crystal; space group; functional; distance to the next valence band [eV]
ZnAu2F12; C2/c; r²SCAN; 0.00